At the HSE06 on r²SCAN geometries level, an H atom (neighbours Ga at 1.61 Å (which has 4 O), In at 2.03 Å (5 O); nearest O at 2.48 and 2.65 Å) at an O vacancy holding one H (charge +1; as H on metal; the missing O was bonded to 1 In and 2 Ga; nearest metals Ga at 1.5 Å, Ga at 2.0 Å, In at 2.5 Å, In at 3.2 Å and Ga at 3.6 Å) in a-InGaZnO4 (cooling rate 3 K/ps) (remark: such values missed their lab check, which had only other elements; a learned potential made the glass; includes a lasting rearrangement of the glass) shows a ²H NMR quadrupolar coupling parameter C_Q of 0.094 MHz and a η (EFG) of 0.08.